[r2SCAN+rVV10] Ge4Te3S in Pc: calculated minimum direct band gap = 0.71 eV
[r2SCAN meta-GGA] Li2ZrN2 in #164: B0 = 143 GPa
[r2SCAN+rVV10] Sb2Si3O9 in #176: cell volume per atom = 13.4 Å^3/atom
[HSE06 hybrid DFT] Li2RuO3 in #12: net magnetization = 0.33 μ_B/atom
[r2SCAN+U] Mg5VO6 in #12: calculated Eg = 2.56 eV
[r2SCAN with the coupling to phonons] La4Ni3Sn4 in R3: r2SCAN Sommerfeld coefficient = 36.39 mJ/(mol K²)
[a photovoltaic cell's simulation (drift-diffusion, with HSE06's gap and AMSET on r2SCAN's bands)] BaAs2 in #7: photovoltaic efficiency η under lamplight = 0.313 %, FF under lamp light = 28 %, short-circuit photocurrent normalised to incident optical power from the lamp = 462 mA/W, PV cell open circuit voltage under lamp irradiation = 0.02 V
[the RPA on the volume (on r2SCAN's orbitals)] CuCdAlTe3 in #8: equilibrium volume V0 within the random phase approximation (RPA) = 29.63 Å^3/atom
[r2SCAN+rVV10] BeAl2SiN4 in #7: calculated Eg = 5.70 eV
[r2SCAN meta-GGA] Y3ZnIn2 in #123: B0 = 64 GPa
[r2SCAN meta-GGA] LiFeF3 in #36: calculated Eg = 1.19 eV
[r2SCAN meta-GGA] HgGa2O4 in Fd-3m, (311) surface (remark: may be polar): surface energy = 1.10 J/m^2
[the RPA on formation and cohesion (on r2SCAN's orbitals)] Ti6Fe5Rh in #65 (remark: from hcp Ti): E_f (RPA) = -0.315 eV/atom
[G₀W₀@r2SCAN (with r2SCAN's spin-orbit coupling added)] arsenopyrite-type RuSbTe: calculated direct bandgap Eg,dir (G0W0 with SOC) = 1.07 eV, calculated minimum direct gap minus fundamental gap from G0W0 with spin-orbit coupling = 0.15 eV
[r2SCAN meta-GGA] Fe8Pt in I4/mmm: B0 = 191 GPa
[r2SCAN meta-GGA] Ti3Mn2In in #156: modulus of rigidity = 50 GPa, Young's modulus (Y) = 126 GPa
[the RPA on the bulk modulus (on r2SCAN's orbitals)] Ti6O in #163: bulk modulus in the random-phase approximation = 136 GPa
[r2SCAN with independent particles and HSE06's gap, at long wavelengths] CeSiO4 in #141, gap: HSE06, wavelength: 589, thickness: 500: long-wavelength refractive index (IPA) = 2.07, long-wavelength birefringence in the independent-particle approximation = 0.051
[r2SCAN meta-GGA] CsLiZnO2 in #119: net magnetization = 0.00 μ_B/atom
[r2SCAN+U] MnTi2O5 in #63: D_calc = 4.04 g/cc
[HSE06 hybrid DFT] anti-K2NiF4-type Ca4Bi2O: calculated minimum direct band gap = 1.73 eV, bandgap calculated with spin–orbit coupling (SOC) = 0.86 eV
[diffusion Monte Carlo on cohesion (with LDA's fixed nodes)] (SeOF3)(AsF6) in Pnma: atomisation energy per atom calculated with diffusion QMC = 3.13 eV/atom
[HSE06 hybrid DFT] K2Ta3Cl9 in C2/m: calculated minimum direct band gap = 1.93 eV, bandgap calculated with spin–orbit coupling (SOC) = 1.80 eV
[r2SCAN meta-GGA] Sm3GaO6 in #36: B0 = 145 GPa